When an In atom (neighbours O at 2.07, 2.16, 2.18, 2.33 and 2.34 Å; H at 1.88 Å; nearest metal Ga at 2.96 Å; 1.88 Å from the defect) at an O vacancy holding one H (charge 0; as H on metal; the missing O was bonded to 2 In and 1 Ga; nearest metals In at 2.0 Å, In at 2.1 Å, Ga at 2.2 Å, Ga at 3.4 Å and In at 3.5 Å) in a-InGaZnO$_{4}$ (cooling rate 270 K/ps) is calculated with DFT (r2SCAN) (remark: a learned potential made the glass; the structure isn't a minimum in HSE06; this form is never the stable one in HSE06), the local s spin magnetization inside the PAW sphere is 0.027 electrons, the atomic p spin population (PAW sphere) is 0.035 electrons and the d spin density integrated over the atom's PAW sphere is 0.010 electrons.